Calculated properties

We ran DFT (r2SCAN) on Si: silicon with 1 Pd and 2 H added, and 1 Si removed, in charge state −1, structure 606cb8 and found that its energy from the start is -0.96 eV.